First-principles data

Calculations on a Si–Ti defect pair (Si_Zr–Ti_Zr) in monoclinic ZrO2 (space group P21/c) (charge -1, spin 1/2, about C1 symmetry, nucleus: Zr with 7 O at 2.06 to 2.29 Å, 3.34 Å from the atom with the most spin) with DD-PBE0 on HSE06 geometries (remark: hardly checked against measurements for such a metal; the isotropic part is numerically unsure by about 3 MHz; the isotropic part lacks core polarization) yield a ⁹¹Zr isotropic hyperfine coupling constant of -5.82 MHz.
Calculations on an Al–H defect pair (Al_Si–H_i) in ZrSiO4 (space group I41/amd) (charge +1, spin 1/2, about C1 symmetry, nucleus: Zr with 8 O at 2.06 to 2.32 Å, 2.23 Å from the atom with the most spin) with r2SCAN on HSE06 geometries (remark: the isotropic part is numerically unsure by about 3 MHz; the isotropic part lacks core polarization; in a test radical the isotropic part was over 25% off the all-electron value) yield a ⁹¹Zr isotropic hyperfine coupling constant of 6.94 MHz.
With r2SCAN on HSE06 geometries, we obtain for Sc on Al's site next to Zr on Al's site in wurtzite AlN (space group P63mc) (charge 0, spin 1/2, about C1 symmetry, nucleus: Zr with 4 N at 2.04 to 2.12 Å, part of the defect and with the most spin) (remark: hardly checked against measurements for such a metal; much of the isotropic part may be the PAW potential's error; the isotropic part is numerically unsure by about 3 MHz; the orbital term is left out, and may be large; the isotropic part lacks core polarization; in a test radical the isotropic part was over 25% off the all-electron value) a ⁹¹Zr isotropic hyperfine coupling constant of -54.2 MHz.
Calculations on a W–vacancy defect pair (W_Hf–V_Hf) in ordered Hf0.5Zr0.5O2 (space group Pc) (polar orthorhombic phase, Hf and Zr in alternate (001) planes, charge -3, spin 1/2, about C1 symmetry, nucleus: Zr with 7 O at 1.94 to 2.46 Å, 3.87 Å from the atom with the most spin) with DFT-HSE06 (remark: hardly checked against measurements for such a metal; the isotropic part is numerically unsure by about 3 MHz; the isotropic part lacks core polarization) yield a ⁹¹Zr isotropic hyperfine coupling constant of -5.73 MHz.